Computed values

Within HSE06 on r2SCAN geometries, an O atom (bonded to 2 In and 1 Ga; 1.64 Å from the defect) at interstitial H (charge -1; as a hydroxyl; nearest metals Ga at 2.3 Å, Ga at 2.4 Å, In at 2.8 Å, In at 3.0 Å and In at 3.1 Å) in amorphous In-Ga oxide (In:Ga = 3:1) (remark: such values missed their lab check; a learned potential made the glass; it may ionize in a larger cell; metals trap two of the electrons, and in HSE06 such forms are almost never as stable as charge +1) is found to have a NQCC C_Q for ¹⁷O of 3.84 MHz. An O atom (bonded to 1 Ga and 2 Zn; 3.47 Å from the defect) at an O vacancy (charge +2; the missing O was bonded to 4 Zn; nearest metals Zn at 2.1 Å, Zn at 2.6 Å, Zn at 2.7 Å, Zn at 2.8 Å and Zn at 3.4 Å) in amorphous Ga-Zn-O with Ga:Zn = 1:5 was studied in LAK on r2SCAN geometries (remark: such values missed their lab check; a learned potential made the glass), where its NQCC C_Q for ¹⁷O equals 4.76 MHz. An O atom (bonded to 3 Ga; 3.67 Å from the defect) at an O vacancy holding one H (charge -1; as H on metal; the missing O was bonded to 1 In and 3 Ga; nearest metals Ga at 1.7 Å, Ga at 1.9 Å, Ga at 2.2 Å, In at 2.5 Å and Ga at 3.4 Å) in amorphous In-Ga-O with In:Ga = 1:2 was studied in HSE06 on r2SCAN geometries (remark: such values missed their lab check; a learned potential made the glass; it may ionize in a larger cell; metals trap two of the electrons, and in HSE06 such forms are almost never as stable as charge +1; the sign means little, as η is near 1), where its NQCC C_Q for ¹⁷O equals -2.87 MHz. An O atom (bonded to 1 In and 2 Ga at 1.84 to 2.26 Å) in amorphous In-Ga-O with In:Ga = 2:1 (defect-free, quenched sample 5) was studied in r2SCAN with semicore states (remark: such values missed their lab check; a learned potential made the glass), where its NQCC C_Q for ¹⁷O equals 4.22 MHz. An O atom (bonded to 1 In and 2 Ga; 2.87 Å from the defect) at an O vacancy holding two H (charge 0; as two H on metals; the missing O was bonded to 3 Ga; nearest metals Ga at 2.1 Å, Ga at 2.3 Å, Ga at 2.9 Å, Zn at 3.0 Å and Ga at 3.2 Å) in non-crystalline In–Ga–Zn oxide with [In]:[Ga]:[Zn] = 1:4:1 was studied in LAK on r2SCAN geometries (remark: such values missed their lab check; a learned potential made the glass; includes a lasting rearrangement of the glass; the sign means little, as η is near 1), where its NQCC C_Q for ¹⁷O equals -5.42 MHz. Within r2SCAN with semicore states, an O atom (bonded to 2 Ga and 1 Zn at 1.83 to 1.91 Å) in amorphous Ga-Zn-O with Ga:Zn = 1:2 (defect-free, quenched sample 5) (remark: such values missed their lab check; a learned potential made the glass) is found to have a NQCC C_Q for ¹⁷O of 5.84 MHz. Within DFT-r2SCAN, an O atom (bonded to 2 In, 1 Ga and 1 Zn; 3.35 Å from the defect) at an O vacancy holding one H (charge -1; as H on metal; the missing O was bonded to 2 In, 1 Ga and 1 Zn; nearest metals Ga at 1.9 Å, Zn at 2.1 Å, In at 2.2 Å, In at 2.4 Å and In at 3.6 Å) in non-crystalline In–Ga–Zn oxide with [In]:[Ga]:[Zn] = 3:2:1 (remark: such values missed their lab check; a learned potential made the glass; it may ionize in a larger cell; metals trap two of the electrons, and in HSE06 such forms are almost never as stable as charge +1) is found to have a NQCC C_Q for ¹⁷O of 1.57 MHz and an EFG asymmetry parameter η of 0.70. An O atom (bonded to 1 In, 2 Ga and 1 Zn at 1.90 to 2.18 Å) in non-crystalline In–Ga–Zn oxide with [In]:[Ga]:[Zn] = 1:3:6 (defect-free, quenched sample 5) was studied in r2SCAN with semicore states (remark: such values missed their lab check; a learned potential made the glass), where its NQCC C_Q for ¹⁷O equals -1.92 MHz. An O atom (bonded to 2 Ga and 1 Zn; 3.72 Å from the defect) at an O vacancy with two H 2.2 and 4.7 Å away (charge +2; as one H on metal and a hydroxyl; the missing O was bonded to 2 In, 1 Ga and 1 Zn; the metals nearest to the vacant site are Zn at 2.0 Å, Ga at 2.1 Å, In at 2.5 Å, In at 2.9 Å and Ga at 3.2 Å) in non-crystalline In–Ga–Zn oxide with [In]:[Ga]:[Zn] = 1:2:1 was studied in HSE06 on r2SCAN geometries (remark: such values missed their lab check; a learned potential made the glass), where its NQCC C_Q for ¹⁷O equals 5.68 MHz. An O atom (bonded to 3 In; 3.82 Å from the defect) at an O vacancy (charge 0; the missing O was bonded to 1 In and 2 Ga; nearest metals In at 1.6 Å, Ga at 1.7 Å, Ga at 2.2 Å, Zn at 3.4 Å and Zn at 3.5 Å) in non-crystalline In–Ga–Zn oxide with [In]:[Ga]:[Zn] = 2:1:1 was studied in HSE06 on r2SCAN geometries (remark: such values missed their lab check; a learned potential made the glass), where its NQCC C_Q for ¹⁷O equals 4.73 MHz. An O atom (bonded to 1 Ga and 2 Zn at 1.83 to 1.95 Å) in amorphous Ga-Zn oxide (Ga:Zn = 2:1) (defect-free, quenched sample 8) was studied in LAK on r2SCAN geometries (remark: such values missed their lab check; a learned potential made the glass), where its NQCC C_Q for ¹⁷O equals 4.92 MHz. An O atom (bonded to 1 In and 3 Zn; 2.63 Å from the defect) at interstitial H (charge -1; as H on metal; nearest metals In at 1.8 Å, In at 2.0 Å, Zn at 2.5 Å, Zn at 2.7 Å and In at 2.9 Å) in non-crystalline In–Ga–Zn oxide with [In]:[Ga]:[Zn] = 5:1:3 was studied in DFT-r2SCAN (remark: such values missed their lab check; a learned potential made the glass; usually not the lowest form at this charge), where its NQCC C_Q for ¹⁷O equals 2.82 MHz and its EFG asymmetry parameter η equals 0.22. Within HSE06 on r2SCAN geometries, an O atom (bonded to 1 In, 1 Ga and 1 Zn; 3.06 Å from the defect) (the lower in coupling of 2 such) at an O vacancy holding one H (charge -1; as H on metal; the missing O was bonded to 2 In and 2 Zn; nearest metals Zn at 1.8 Å, Zn at 2.0 Å, In at 2.1 Å, In at 2.6 Å and Zn at 3.8 Å) in a-InGaZnO4 (remark: such values missed their lab check; a learned potential made the glass; it may ionize in a larger cell; metals trap two of the electrons, and in HSE06 such forms are almost never as stable as charge +1) is found to have a NQCC C_Q for ¹⁷O of 4.96 MHz. An O atom (bonded to 1 In, 2 Ga and 1 Zn; to 1 In and 2 Ga without the defect; 2.64 Å from the defect) at interstitial H (charge -1; as H on metal; nearest metals Ga at 1.7 Å, Zn at 1.7 Å, Ga at 2.5 Å, In at 3.5 Å and In at 3.6 Å) in non-crystalline In–Ga–Zn oxide with [In]:[Ga]:[Zn] = 2:3:1 was studied in LAK on r2SCAN geometries (remark: such values missed their lab check; a learned potential made the glass; usually not the lowest form at this charge; includes a lasting rearrangement of the glass; the sign means little, as η is near 1), where its NQCC C_Q for ¹⁷O equals 1.74 MHz. An O atom (bonded to 3 Ga at 1.83 to 1.91 Å) in amorphous Ga-Zn-O with Ga:Zn = 5:1 (defect-free, quenched sample 5) was studied in LAK on r2SCAN geometries (remark: such values missed their lab check; a learned potential made the glass), where its NQCC C_Q for ¹⁷O equals 5.18 MHz. An O atom (bonded to 1 In and 3 Zn; 3.40 Å from the defect) at an O vacancy (charge +2; the missing O was bonded to 2 In and 2 Zn; nearest metals Zn at 2.2 Å, Zn at 2.7 Å, In at 2.8 Å, In at 3.0 Å and Zn at 3.1 Å) in amorphous In-Zn oxide (In:Zn = 1:2) was studied in DFT-r2SCAN (remark: such values missed their lab check; a learned potential made the glass), where its NQCC C_Q for ¹⁷O equals -3.00 MHz and its EFG asymmetry parameter η equals 0.38. An O atom (bonded to 3 Ga; 3.89 Å from the defect) at interstitial H (charge +1; as a hydroxyl; nearest metals Ga at 2.5 Å, Ga at 2.5 Å, Ga at 2.8 Å, Ga at 2.9 Å and Ga at 3.2 Å) in amorphous Ga2O3 was studied in HSE06 on r2SCAN geometries (remark: such values missed their lab check; a learned potential made the glass; includes a lasting rearrangement of the glass), where its NQCC C_Q for ¹⁷O equals 4.53 MHz. Within HSE06 on r2SCAN geometries, an O atom (bonded to 3 Ga; 2.72 Å from the defect) at an O vacancy with one H 2.9 Å away (charge -1; as H on metal; the missing O was bonded to 4 Ga; the metals nearest to the vacant site are Ga at 1.4 Å, Ga at 1.5 Å, Ga at 2.4 Å, Ga at 3.5 Å and Ga at 3.8 Å) in amorphous In-Ga-O with In:Ga = 1:5 (remark: such values missed their lab check; a learned potential made the glass; metals trap two of the electrons, and in HSE06 such forms are almost never as stable as charge +1) is found to have a NQCC C_Q for ¹⁷O of 6.17 MHz. An O atom (neighbours Zn at 1.89 Å (which has 3 O), Zn at 1.89 Å (4 O), Zn at 1.90 Å (4 O); 3.46 Å from the defect) at an O vacancy with one H 2.2 Å away (charge -1; as H on metal; the missing O was bonded to 4 Zn; the metals nearest to the vacant site are Zn at 1.6 Å, Zn at 1.6 Å, Zn at 1.9 Å, Zn at 2.3 Å and Zn at 3.4 Å) in amorphous In-Zn-O with In:Zn = 1:5 was studied in LAK on r2SCAN geometries (remark: such values missed their lab check; a learned potential made the glass; it may ionize in a larger cell; metals trap two of the electrons, and in HSE06 such forms are almost never as stable as charge +1), where its NQCC C_Q for ¹⁷O equals 3.93 MHz and its EFG asymmetry parameter η equals 0.36. An O atom (bonded to 2 In and 2 Zn; 2.61 Å from the defect) at interstitial H (charge -1; as H on metal; nearest metals In at 1.8 Å, In at 2.1 Å, In at 2.4 Å, Zn at 3.0 Å and Zn at 3.1 Å) in amorphous In-Zn oxide (In:Zn = 2:1) was studied in HSE06 on r2SCAN geometries (remark: such values missed their lab check; a learned potential made the glass; usually not the lowest form at this charge), where its NQCC C_Q for ¹⁷O equals 2.79 MHz. An O atom (bonded to 3 In; 1.47 Å from the defect) at interstitial H (charge +1; as a hydroxyl; nearest metals In at 2.6 Å, In at 2.7 Å, Ga at 2.7 Å, In at 2.8 Å and In at 3.0 Å) in non-crystalline In–Ga–Zn oxide with [In]:[Ga]:[Zn] = 2:1:2 was studied in DFT-r2SCAN (remark: such values missed their lab check; a learned potential made the glass), where its NQCC C_Q for ¹⁷O equals 2.61 MHz and its EFG asymmetry parameter η equals 0.89. Within DFT-r2SCAN, an O atom (bonded to 3 In and 1 Ga; 2.75 Å from the defect) at an O vacancy with one H 2.5 Å away (charge -1; as H on metal; the missing O was bonded to 3 In and 1 Ga; the metals nearest to the vacant site are Ga at 1.6 Å, In at 2.1 Å, In at 2.2 Å, In at 2.4 Å and In at 3.6 Å) in non-crystalline In–Ga–Zn oxide with [In]:[Ga]:[Zn] = 10:1:1 (remark: such values missed their lab check; a learned potential made the glass; the structure isn't a minimum in HSE06; metals trap two of the electrons, and in HSE06 such forms are almost never as stable as charge +1) is found to have a NQCC C_Q for ¹⁷O of 2.68 MHz and an EFG asymmetry parameter η of 0.57. An O atom (of a hydroxyl; neighbours In at 2.32 Å (which has 6 O), In at 2.32 Å (5 O), In at 2.38 Å (5 O); H at 0.977 Å; 0.98 Å from the defect) at an O vacancy holding two H (charge +2; as one H on metal and a hydroxyl; the missing O was bonded to 4 In; nearest metals In at 2.1 Å, In at 2.1 Å, In at 2.4 Å, In at 2.6 Å and In at 3.5 Å) in amorphous In2O3 was studied in LAK on r2SCAN geometries (remark: such values missed their lab check; a learned potential made the glass), where its NQCC C_Q for ¹⁷O equals -5.77 MHz and its EFG asymmetry parameter η equals 0.50. Within r2SCAN with semicore states, an O atom (bonded to 2 In and 2 Zn at 2.03 to 2.44 Å) in non-crystalline In–Ga–Zn oxide with [In]:[Ga]:[Zn] = 5:1:6 (defect-free, quenched sample 7) (remark: such values missed their lab check; a learned potential made the glass) is found to have a NQCC C_Q for ¹⁷O of -2.46 MHz.